DFT results

Within PET-OMat-S (machine-learned potential), CsKBr2 in P-3m1 (+1.5% biaxial strain in the (0001) plane) is found to have an average volume per atom of 44.7 A^3/atom. Within PET-OMat-S+D3(BJ) (machine-learned potential), InGaMgO4 in R3m is found to have an average volume per atom of 11.9 A^3/atom. Within PBEsol, WHf2SiO8 in Pm (at a pressure of 1.5 GPa) is found to have an average volume per atom of 10.9 A^3/atom. Within MACE-MPA-0 (machine-learned potential), TaNbCo6 in P4/mmm is found to have an average volume per atom of 12.2 A^3/atom.